Simulation summary

MgSc2GeO6(010) slab [No. 14], 10.6 Å thin film; LDA; EA: 3.50 eV
ZrGeSi4N8 [C2/m], neutral Zr vacancy, 56-atom cell; WC (remark: doubtful: the moment doesn't fit the electron count, so bands are partly filled on this k-mesh); total spin magnetic moment of the cell: 3.433 μB; largest atomic spin magnetic moment: 0.335 μB
BaSrO2 [No. 123]; r2SCAN (remark: doubtful: it includes the strain energy of another functional's geometry); ΔE_mix vs. Fm-3m BaO and Fm-3m SrO: 60.81 meV/atom
alpha-BeBr2, neutral Vac(Br), 30-atom simulation cell; r²SCAN+D3(BJ); average nearest-neighbor outward relaxation at the defect site: 0.010 Å; maximum host-atom displacement: 0.346 Å
Hf4AlNbC6 [No. 5]; PBE; mean nearest-neighbour (NN) distance of hafnium for a coordination number of 6: 2.296 Å; mean nearest-neighbour (NN) distance of aluminum for a coordination number of 6: 2.279 Å
delta-TiN, C(N), 1 out of 16; r2SCAN (remark: doubtful); energy of substitution: 1.49 eV
AuSn4 [No. 15], neutral N(i), 30-atom cell, chemical potentials of the pure elements; PBE (remark: doubtful: it includes the strain energy of another functional's geometry); formation enthalpy: 1.43 eV
hexagonal InN(11-20) slab, 3.5 Å thin film; PBEsol; average distance from each atom to its closest neighbor: 2.054 Å; film thickness (nucleus to nucleus): 1.842 Å; shortest interatomic distance: 2.054 Å